First-principles data

IrBi2 in C2/m by DFT-r2SCAN => volumetric mass density 13.06 g/cm3, energy of cohesion 3.90 eV per atom, DOS(EF) 0.437 per eV per atom
Lu2MgS4 in Fd-3m by r²SCAN+rVV10 => volumetric mass density 5.14 g/cm3, formation energy with respect to competing phases -6 meV/atom, energy of cohesion 5.49 eV per atom
lithium arsenide (Li3As) in Fm-3m by DFT-r2SCAN => volumetric mass density 2.79 g/cm3, formation energy with respect to competing phases 32 meV/atom, energy of cohesion 2.69 eV per atom; vs expt.: Li3As (Na3As type, P63/mmc): density 2.45 g/cm³ (X-ray density)
HfNiB2 in Pnma by DFT-r2SCAN => volumetric mass density 10.54 g/cm3, formation energy with respect to competing phases 62 meV/atom, energy of cohesion 6.63 eV per atom, DOS(EF) 0.42 per eV per atom